compound, system, method, remark, Ta 4f7/2 core-level shift with respect to the substrate line [eV], initial-state contribution to the Ta 4f7/2 core-level shift relative to the substrate peak [eV], final-state (screening) contribution to the Ta 4f7/2 binding energy shift from the substrate line [eV]
"bare θ-TaN(0001), ending in Ta", "surface Ta atom (bonded to 3 N, and to O and C of the adsorbate; level with the adsorbate-free surface's top heavy atom; Ta-N 2.22 to 2.26 Å, Ta-adsorbate O 2.22 Å, Ta-adsorbate C 2.25 Å) beside reacted acetic acid (split into C2H3O (on Ta), O (on Ta) and H (on Ta)), coverage 1.12 per nm²", r2SCAN ΔSCF on r2SCAN+rVV10 geometries, "its lab check passed, but had no case like this; the surface is metastable, as it has a lower form; other products may be lower", -0.67, -0.27, -0.40